DFT results

| formula | space group | case | theory | remark | result |
|---|---|---|---|---|---|
| ion-pair production in the gas phase (e + Hf(OH)₃ → Hf(OH)₂⁺ + OH⁻ + e) | - | - | CCSD(T)//ωB97X-D3(BJ) | not checked against measurements | minimum energy thermochemically required for the reaction at 0 K 10.29 eV |
| amorphous Ga-Zn oxide (Ga:Zn = 1:2) | - | O atom (bonded to 1 Ga and 2 Zn; to 1 Ga and 3 Zn without the defect; 2.85 Å from the defect) at an O vacancy (charge +2; the missing O was bonded to 1 Ga and 2 Zn; nearest metals Zn at 2.5 Å, Zn at 2.5 Å, Ga at 2.9 Å, Ga at 3.1 Å and Ga at 3.4 Å) | DFT-r2SCAN | such values missed their lab check; a learned potential made the glass; includes a lasting rearrangement of the glass | C_Q (e²qQ/h) of ¹⁷O 6.02 MHz; asymmetry parameter of the nuclear quadrupole interaction 0.33 |
| gas-phase electron-impact dissociative ionization e + Mo(CO)(NO) → Mo(CO)⁺ + NO + 2e | - | - | CCSD(T)//ωB97X-D3(BJ) | not checked against measurements; a large triples correction; a ground state's spin is unsure; spin-contaminated | minimum energy thermochemically required for the reaction at 0 K 9.34 eV |
| free-standing pristine monolayer 1H-WSe2, at 4% biaxial tension | - | - | r2SCAN+rVV10 | - | highest occupied molecular orbital (HOMO) energy with respect to vacuum -5.41 eV; E_LUMO − E_vac -4.29 eV |
| amorphous ternary oxide containing indium and zinc in a mole ratio of 5 to 1 | - | In atom (bonded to 5 O; 3.03 Å from the defect) at an O vacancy holding two H (charge +2; as one H on metal and a hydroxyl; the missing O was bonded to 4 In and 1 Zn; nearest metals Zn at 2.0 Å, In at 2.3 Å, In at 2.6 Å, In at 2.7 Å and In at 2.8 Å) | HSE06 on r2SCAN geometries | such values missed their lab check, which had only other elements; a learned potential made the glass | ¹¹⁵In NQCC (C_Q) 350 MHz |
| one magnesium atom on an unsupported InSe monolayer with one selenium vacancy on the upper side | - | - | rev-vdW-DF2 on r2SCAN+rVV10 geometries | the same calculation in r2SCAN+rVV10 missed its lab check; a lower state that displaces an atom of the sheet isn't counted | binding strength at the deepest site, measured from the isolated atom (positive if bound) 1.17 eV; energy of the lowest-energy site referenced to the adatom on the pristine sheet -0.82 eV |
| monoclinic zirconia | - | substitutional titanium impurity at the zirconium site, charge +1, spin 1/2, about C1 symmetry, nucleus: Ti with 7 O at 1.86 to 2.29 Å, part of the defect, 2.07 Å from the atom with the most spin | r2SCAN on HSE06 geometries | a lower, rearranged state exists | net unpaired spin inside the atomic Voronoi polyhedron -0.034 electrons |
| bare anatase TiO2(101) | - | ordered monolayer of the amine C10H6F17N (R-NH2 → RNH2*, R = 1H,1H,2H,2H-perfluorodecyl), 3.45 molecules per nm², 2 per cell | r2SCAN+rVV10 on rev-vdW-DF2 geometries | not checked against measurements | reaction energy per molecule relative to the uncoated surface and gas-phase molecules (negative = favorable) -2.09 eV |
| amorphous SiO₂ network averaging 1/6 OH group per Si atom (model stoichiometry Si₃₆O₇₅H₆) | - | reaction Si-O + H2 → Si-H + H-O of one molecule with one Si-O bond, attack at the Si of one SiO4 unit, 1.61 Å bond taken as typical, leaving O shared by 2 Si with a bridging angle of 134° | r2SCAN+rVV10 | this method missed its lab check on reaction energies; the glass is a bond-switching model | free energy change of the reaction at 25 °C with every gaseous species at 1 bar 2.03 eV; free energy change of the reaction at 400 °C with every gaseous species at 1 bar 2.50 eV; free energy change of the reaction at 900 °C with every gaseous species at 1 bar 3.12 eV |
| wurtzite CdS | P63mc | interstitial Fe | DD-RSH-CAM | a lower state may be missing; a charge may not be stable; the guest may have taken a host atom's site; this method missed its lab check on levels | zero-phonon line (ZPL) for electron capture at q = +3 2.61 eV; dFC (electron capture, initial charge state +3) 0.62 eV; Eem (radiative e⁻ capture, initial charge +3) 2.00 eV; emission FWHM at 300 K for electron capture in charge state +3 0.44 eV |
| the aqueous cleavage of the Si-Cl bond of SiCl3-Cl by HF2⁻ | - | 3 further explicit waters, etchant at 1 mol/L, associative path | DLPNO-CCSD(T)/CBS//B3LYP-D4 plus ωB97M-V/SMD solvation | this method missed its lab check | Gibbs free energy of activation ΔG‡ at 25 °C for the greatest climb from the reactants or any previously reached minimum 45.7 kJ mol⁻¹; log10 of the pseudo-first-order Eyring rate constant per bond in s⁻¹ at 25 °C and 1 mol/L etchant 4.8 |
| non-crystalline InGaZnO₄ formed by cooling at 270 kelvin per picosecond | - | O atom (bonded to 1 In, 1 Ga and 1 Zn; 3.43 Å from the defect) at an O vacancy (charge +2; the missing O was bonded to 1 In, 1 Ga and 1 Zn; nearest metals In at 2.6 Å, Zn at 2.7 Å, Zn at 2.8 Å, Ga at 2.9 Å and In at 3.1 Å) | DFT-r2SCAN | not checked against measurements; a learned potential made the glass; includes a lasting rearrangement of the glass; without the cell's charged background, about 0.2 eV higher per unit of positive charge; with the core hole its sign may differ | O 1s XPS binding energy shift (initial-state approximation) referenced to the mean of all O sites in the defect-free film 0.36 eV; O 1s binding energy shift without final-state effects, relative to the same atom in the absence of the defect 0.32 eV |
| ReBe2 | P63/mmc | - | DFT-HSE06 | not checked against measurements | spin-summed Fermi surface area 32.3 Å⁻²; mean Fermi velocity vF 7.32 ×10⁵ m/s; density of states at the Fermi level 0.295 states/(eV atom) |
| gaseous Zn(CH2SiMe3)Cl | - | name: chloro(trimethylsilylmethyl)zinc | ωB97X-D3(BJ) | - | Hirshfeld charge of the zinc atom 0.50 e; Hirshfeld charge on the trimethylsilylmethyl ligand -0.18 e; Hirshfeld charge of the chlorine atom -0.33 e |
| gaseous SeHF | - | name: fluorohydridoselenium | B2GP-PLYP-D3(BJ)//ωB97X-D3(BJ) | not checked against measurements | vertical ionization potential 9.88 eV; adiabatic ionization potential 9.79 eV; VEA 0.08 eV; anion vertical electron detachment energy (VEDE) 2.58 eV |
| gas-phase reaction Rh(CH2CHCHCH2)Cp → Rh(CH2CHCHCH2) + Cp | - | - | ωB97M(2)//PBE0-D3(BJ) | not checked against measurements; far from the other functionals | ΔrH(298 K) 477.8 kJ mol⁻¹ |
| cobalt disilicide (CoSi₂) | Fm-3m | freestanding 0.51-nm-thick (111)-oriented thin film, 5-layer slab, Si-terminated on both sides, outermost Si–Si interlayer spacing 1.53 Å before relaxation | DFT-r2SCAN | not checked against measurements | energy per atom relative to the bulk crystal at 0 K (excess atoms referenced to diamond-structure Si) 0.608 eV atom⁻¹; excess energy normalized by nominal surface area (T = 0 K, extra atoms referred to diamond-phase Si) 1.99 J/m² |
| gaseous SnF3Br⁺ | - | doublet, cation of: bromotrifluorotin | ωB97X-D3(BJ) | - | Hirshfeld charge of the tin atom 1.03 e; Hirshfeld charge q(F) per atom -0.18 e; Hirshfeld charge of the bromine atom 0.52 e; Hirshfeld atomic spin population of tin 0.03; Hirshfeld spin population on each F atom 0.00; Hirshfeld atomic spin population of bromine 0.97 |
| gas-phase dissociative electron attachment e⁻ + ZnMe(dmae) → Zn(dmae)⁻ (rearranged) + CH3 | - | dmae: 2-dimethylaminoethoxo | r2SCAN-D4//ωB97X-D3(BJ) | not checked against measurements | minimum energy thermochemically required for the reaction at 0 K 1.81 eV |
| gas-phase dissociative ionization e⁻ + GaCl2(OMe) → GaCl2⁺ + OCH3 + 2 e⁻ | - | - | PBE0-D3(BJ)//ωB97X-D3(BJ) | not checked against measurements | minimum energy thermochemically required for the reaction at 0 K 11.59 eV |
| reaction Mo(N(CH3)2)3(NH)* → Mo(N(CH3)2)3N* + H* on Mo/N-terminated β-Mo2N(001) | - | - | RPBE//rev-vdW-DF2 | this method puts whole depositions too far uphill | reaction energy at infinite separation of the adsorbed species -0.30 eV |
| native copper oxide modeled as Cu₂O(100) with 5.6 bridging OH nm⁻² | - | tricarbonyl(trimethylenemethane)ruthenium adsorbed on a full inhibitor layer of butanethiol (bound by BuSH + OH* → C4H9S* + H2O; 5.6 per nm²), less one molecule per cell,, simulation cell cross-section 1.43 nm² | r2SCAN+rVV10 | - | minimum molecule–inhibitor H–H distance 2.19 Å; Δz of the precursor's Ru from the undisturbed layer's top heavy atom, positive above it 1.9 Å; net Bader charge of the adsorbed molecule -0.02 e |
| Ru | P63/mmc | interstitial P, under 1 bar each of PH3 and H2, if no compound forms | RPBE on rescaled r2SCAN geometries | not checked against measurements; the small cell strains the interstitial, raising its energy | common logarithm of the equilibrium P-to-host atom ratio in solid solution at 100 °C -43.0; common logarithm of the equilibrium P-to-host atom ratio in solid solution at 400 °C -23.8; common logarithm of the equilibrium P-to-host atom ratio in solid solution at 800 °C -14.7 |
| gas-phase reaction Ge(iBu)4 → GeH(iBu)3 + Me2C=CH2 | - | - | PBE0-D3(BJ) | not checked against measurements | ΔH_rxn at 298 K 106.7 kJ mol⁻¹; ΔrS(298 K, 1 bar) 205 J/(mol K) |